Cl4MoO (No. 2) / r2SCAN+rVV10 / field gradient Vzz (Mo): 6.43 ×10²¹ V/m² / field gradient's asymmetry (Mo): 0.73 / quadrupole coupling size (Mo): 3.42 MHz / highest NQR line (Mo): 0.946 MHz / field gradient Vzz (O): -2.88 ×10²¹ V/m² / field gradient's asymmetry (O): 0.47
AuLaS3Sr (No. 63) / r²SCAN / field gradient Vzz (Sr): -3.02 ×10²¹ V/m² / field gradient's asymmetry (Sr): 0.64 / quadrupole coupling size (Sr): 22.3 MHz / highest NQR line (Sr): 3.59 MHz / field gradient Vzz (La): 2.64 ×10²¹ V/m² / field gradient's asymmetry (La): 0.72
Fe2PtV (No. 123) / r²SCAN / field gradient Vzz (V): 1.34 ×10²¹ V/m² / field gradient's asymmetry (V): 0.00 / quadrupole coupling size (V): 1.68 MHz / highest NQR line (V): 0.360 MHz / field gradient Vzz (Fe): 1.78 ×10²¹ V/m² / field gradient's asymmetry (Fe): 0.32
NNd3S3 (No. 62) / r²SCAN / field gradient Vzz (N): 0.96 ×10²¹ V/m² / field gradient's asymmetry (N): 0.42 / quadrupole coupling size (N): 0.475 MHz / highest NQR line (N): 0.406 MHz
C6O3N6 (P63/m) / r2SCAN+rVV10 / field gradient Vzz (O): -15.4 ×10²¹ V/m² / field gradient's asymmetry (O): 0.19 / quadrupole coupling size (O): 9.56 MHz / highest NQR line (O): 2.85 MHz
Ba2Pd6SbSn (No. 12) / r²SCAN / field gradient Vzz (Sb): 9.47 ×10²¹ V/m² / field gradient's asymmetry (Sb): 0.54 / quadrupole coupling size (Sb): 124 MHz / highest NQR line (Sb): 35.5 MHz
YPt10Bi (Pmmm) / r²SCAN / field gradient Vzz (Y): 9.73 ×10²¹ V/m² / field gradient's asymmetry (Y): 0.04 / field gradient Vzz (Bi): 52.6 ×10²¹ V/m² / field gradient's asymmetry (Bi): 0.03 / quadrupole coupling size (Bi): 537 MHz / highest NQR line (Bi): 89.5 MHz
Cr6Mn2V (No. 12) / r²SCAN / field gradient Vzz (V): 2.24 ×10²¹ V/m² / field gradient's asymmetry (V): 0.10 / quadrupole coupling size (V): 2.82 MHz / highest NQR line (V): 0.604 MHz / field gradient Vzz (Mn): -1.01 ×10²¹ V/m² / field gradient's asymmetry (Mn): 0.44